compound & symmetry & system & theory & result \\
\hline
cadmium nickel selenide (CdNi$_2$Se$_4$) & Fd$\bar{3}$m & - & the learned potential PET-OMATPES, at its own relaxed structure and not DFT's & equilibrium volume predicted by a machine-learned interatomic potential 20.83 Å3/atom; formation energy from a machine learning potential at its own optimized geometries -0.372 eV/atom; energy relative to competing phases from a machine-learning potential at its own optimized geometries 95 meV/atom \\
manganese iron sulfide (Mn$_5$Fe$_2$S$_8$) & I$\bar{4}$m2 & - & DFT-r2SCAN & site magnetic moment (max.) 4.12 μ_B; magnetic polarization J 0.18 T; FM stabilisation energy against the most favourable competing order -347 meV per magnetic atom \\
K2ReI6 & P21/c & - & r²SCAN+rVV10 & computed E$_{gap}$ 1.47 eV \\
Li$_2$SrBe(PO$_4$)$_2$ & P$\bar{1}$ & spin polarisation off & DFT-r2SCAN & calculated density 3.45 g/cc; E$_{coh}$ 5.50 eV/atom \\
calcium manganese oxide (Ca$_3$Mn$_4$O$_8$) & R$\bar{3}$m & - & DFT-r2SCAN & formation energy from the elements -2.45 eV/atom \\
LiSr3OsO6 & R-3c & - & r²SCAN+rVV10 & site magnetic moment (max.) 1.33 μ_B; magnetic polarization J 0.00 T; FM stabilisation energy against the most favourable competing order -43 meV per magnetic atom \\
rubidium magnesium chromium fluoride (Rb$_2$MgCrF$_6$) & P4/mmm & - & r²SCAN+U & computed direct band gap 1.77 eV \\
magnesium thorium oxide (MgThO$_3$) & R3c & - & DFT-r2SCAN & net magnetization 0.00 μ_B/atom \\
Re$_3$S$_2$Br$_5$ & R3 & - & DFT-r2SCAN & formation energy from the elements -0.59 eV/atom \\
sodium uranium osmium oxide (NaUOsO$_6$) & P$\bar{3}$1c & - & DFT-r2SCAN & net magnetization 0.00 μ_B/atom \\
potassium platinum selenide (KPt$_2$Se$_3$) & R$\bar{3}$m & - & DFT-r2SCAN & computed direct band gap 1.11 eV \\
Rb4MgI6 & Im-3m & - & r²SCAN+rVV10 & V/N 48.5 Å3/atom \\
potassium tetrafluoroargentate(III) & I4/mcm & - & DFT-HSE06 & computed E$_{gap}$ 3.86 eV \\
Ca2MgCdS4 & R-3m & - & r²SCAN+rVV10 & calculated density 3.45 g/cc; energy above the convex hull of competing phases 37 meV/atom; E$_{coh}$ 4.31 eV/atom \\
Mg$_2$Cu$_2$AsP & P2$_1$/m & - & DFT-HSE06 & computed direct band gap 1.02 eV \\
intermetallic YMnIn & Amm2 & - & DFT-r2SCAN & formation energy from the elements -0.35 eV/atom \\
strontium copper oxide (SrCu$_2$O$_3$) & Cmmm & - & r²SCAN+rVV10 & net magnetization 0.00 μ_B/atom \\
intermetallic Zr$_2$Fe$_3$Co & R$\bar{3}$m & - & DFT-PBE & site magnetic moment (max.) 1.63 μ_B; magnetic polarization J 0.00 T; Fermi-level spin polarization magnitude 0.0 %; FM stabilisation energy against the most favourable competing order -3 meV per magnetic atom \\
CeIrSi & Pnma & - & DFT-r2SCAN & computed E$_{gap}$ 0.00 eV \\
As$_2$Se$_2$S & P2$_1$/m & - & r²SCAN+rVV10 & calculated density 4.81 g/cc; E$_{coh}$ 3.04 eV/atom \\
LaBC$_7$ & Ama2 & - & DFT-PBE & net magnetization 0.00 μ_B/atom \\
sodium thallium sulfide (Na$_5$TlS$_4$) & P2$_1$2$_1$2 & - & DFT-HSE06 & computed E$_{gap}$ 2.37 eV \\
intermetallic Ti$_2$Cu$_2$In & I4/mmm & spin polarisation off & DFT-r2SCAN & modulus of elasticity in shear 54 GPa; modulus of elasticity in tension 142 GPa \\
Ca2NiF7 & C2/m & - & r²SCAN+U & calculated density 3.29 g/cc \\
lithium manganese antimonide (LiMnSb) & P4$_2$22 & - & DFT-r2SCAN & formation energy from the elements -0.47 eV/atom \\
cesium silver telluride (CsAgTe) & P6$_3$/mmc & - & DFT-r2SCAN & calculated density 5.39 g/cc; E$_{coh}$ 2.73 eV/atom \\
Y$_2$ScO$_3$Cl$_3$ & Cmme & - & DFT-HSE06 & computed E$_{gap}$ 5.68 eV \\
LaOsIrB2 & Fdd2 & - & DFT-PBE & calculated density 11.63 g/cc; energy above the convex hull of competing phases -35 meV/atom; E$_{coh}$ 7.12 eV/atom; total DOS at the Fermi energy 0.25 per eV per atom \\
sodium cadmium vanadium oxide (NaCdVO$_4$) & Cmcm & - & DFT-PBE & formation energy from the elements -1.99 eV/atom \\
intermetallic TiMn$_2$Pt$_4$Ga & Cmmm & - & DFT-PBE & V/N 14.9 Å3/atom \\
bismuth tantalate & Pnc2 & - & r²SCANh & net magnetization 0.00 μ_B/atom \\
sodium hydrosulfide & P2$_1$/m & gap: HSE06, wavelength: 589, thickness: 500 & an independent-particle absorption spectrum (r²SCAN+rVV10, shifted to HSE06's gap) & Abbe coefficient 25.1 \\